Calculated properties

formula; case; method; remark; peak cross-section of the O K-edge absorption (1st of 4 peaks) [Mb]; peak cross-section of the O K-edge absorption (2nd of 4 peaks) [Mb]; peak cross-section of the O K-edge absorption (3rd of 4 peaks) [Mb]; peak cross-section of the O K-edge absorption (4th of 4 peaks) [Mb]
amorphous In-Zn oxide (In:Zn = 1:3); O atom (neighbours Zn at 1.97 Å (which has 5 O), Zn at 2.01 Å (4 O), Zn at 2.07 Å (4 O), In at 2.17 Å (6 O)), defect-free, quenched sample 7, 1 eV broadening, energy scale calibrated to ZnO's measured peak; LAK with a full core hole on r²SCAN geometries; "not checked against measurements; a learned potential made the glass"; 0.80; 0.90; 0.65; 0.40